DFT results

Calculations on NaYC2O6 (space group C2) (-0.8% uniaxial strain along [100]) with PBE (remark: doubtful) yield a direction-averaged hole mass mh (harmonic mean) of 3.760 m₀.

With PBEsol, we obtain for ordered CdS₀.₂₅Se₀.₇₅ (space group Cm, monoclinic) (+2% uniaxial strain along [010]) an electron effective mass of 0.07 m₀.

Calculations on Ti₃YN (space group Pm3̄m, cubic) with HSE06 yield a computed bandgap energy of 0.00 eV.

Calculations on NaLaHf₂O₆ (space group I4̄2m, tetragonal) (+2% biaxial strain in the (110) plane, other dimensions held) with PBE yield an electron effective mass of 1.65 m₀.

Calculations on orthorhombic tridymite (SiO₂) (space group C222₁, orthorhombic) (+0.75% biaxial strain in the (001) plane) with PBEsol yield a computed bandgap energy of 5.58 eV. Measurements on unstrained SiO2 (quartz, P3121) find a band gap of 9.0 eV (approximate).

Calculations on Fe₂Ni₂O (space group Cmmm, orthorhombic) (+1.5% uniaxial strain along [001]) with PBEsol yield a net magnetic moment μ of 1.50 μB/atom.

With PBE, we obtain for a sheet of WReS4 an avg. NN distance rNN of 2.401 Å, a z_max − z_min of the atomic positions of 3.265 Å, a cell parameter a of 3.160 Å, a cell parameter along the b axis of 5.549 Å and an average nearest-neighbor distance at the 6-coordinate W site of 2.428 Å.

Calculations on Co2Pt2PdNi (space group C2/m) with SevenNet-0 (machine-learned potential) (remark: without LO-TO splitting) yield a highest-frequency Γ mode without LO–TO splitting of 205 1/cm.